Task: estimate the PET-OMAD-S (machine-learned potential) result for In2Se3S2 [Cm].
Answer: B_0 26 GPa

Task: estimate the DFT (r2SCAN) result for Sc2SbTe [Pmmn].
Answer: B_0 68 GPa

Task: estimate the DFT-PBEsol result for Fe7Ga3 intermetallic [C2/m, monoclinic].
Answer: B_0 183 GPa

Q: What does rigid-ion Morse (force field) give for tristrontium aluminate [I4/mmm, tetragonal]?
A: The B_0 is 120 GPa.

Task: estimate the DFT (r2SCAN) result for Cs2CeBr6 [P-3m1].
Answer: B_0 13 GPa

Q: What does DFT (r2SCAN) give for the potassium cadmium bismuth bromide KCdBiBr6 [P312, trigonal]?
A: The B_0 is 14 GPa.

Task: estimate the rev-vdW-DF2 result for WMo2S5Te [P3m1, trigonal].
Answer: B_0 55 GPa

Task: estimate the DFT-PBEsol result for PtZn3 intermetallic [I4/mmm, tetragonal].
Answer: B_0 154 GPa

Q: What does DFT (r2SCAN) give for TlGaF6 [R-3] (on the lattice of InGaF6)?
A: The B_0 is 43 GPa.

Task: estimate the MACE-MPA-0 (machine-learned potential) result for NbIr2 intermetallic [C2/m, monoclinic] (keeping the CrIr2 lattice).
Answer: B_0 622 GPa

Task: estimate the hybrid DFT (HSE06) result for NbRu5NiAl5 intermetallic [I-4m2, tetragonal].
Answer: B_0 224 GPa

Q: What does PET-OMat-S (machine-learned potential) give for BaRu2SiP [I4mm, tetragonal]?
A: The B_0 is 75 GPa.